Formula & Symmetry & Method & Average electron effective mass [m0] \\
\hline
F2Li2O6SeTe & Cm & DFT-LDA & 0.82 \\
Ag4Te4Ti & I-42m & DFT (PBEsol) & 0.99 \\
AgLuSeTe & R-3m & rMS-RPBEl & 0.48 \\
BrN3Na2 & P4/mbm & DFT (PBEsol) & 0.53 \\